Calculated properties

| compound | symmetry | method | result |
|---|---|---|---|
| NiMn2GeO6 | R3 | r2SCAN+rVV10 | density 5.77 g/cm³; energy above competing phases 24 meV/atom |
| FeTaO4 | P2/c | r²SCAN | density 7.65 g/cm³; energy above competing phases 2 meV/atom; cohesive energy 6.50 eV/atom |
| strontium cobalt oxide Sr2Co2O5 | Cc, #9 | r²SCAN | density 5.17 g/cm³; cohesive energy 5.13 eV/atom |
| Ni3SeS | R3, #146 | GGA-PBE | density 6.65 g/cm³; energy above competing phases 4 meV/atom; cohesive energy 4.31 eV/atom; states at Fermi level 0.43 per eV per atom |